{"compound": "Sc₆FeAg₂", "space_group": "Amm2", "system": "+0.8% (010) biaxial strain", "method": "PBEsol", "longest distance from Fe to its first shell of neighbours [Å]": 2.821, "strain normal to the (010) plane [%]": -1.135}
{"compound": "MnFe₃PtNi₃", "space_group": "Imm2", "system": "-1% (001) biaxial strain", "method": "r²SCAN", "longest distance from Fe to its first shell of neighbours [Å]": 2.632, "strain normal to the (001) plane [%]": 1.147}
{"compound": "Fe3Ni7", "space_group": "C2/m", "system": "+1.5% biaxial strain in the (001) plane", "method": "r²SCAN", "longest distance from Fe to its first shell of neighbours [Å]": 2.656, "strain normal to the (001) plane [%]": -1.125}
{"compound": "Fe₃Pd₃Mn₂", "space_group": "Pmmm", "method": "r²SCAN", "remark": "not the ground state", "longest distance from Fe to its first shell of neighbours [Å]": 2.853}